Computed values

AgVP₂Se₆ [P1]; DFT-HSE06; calculated Eg^dir: 1.57 eV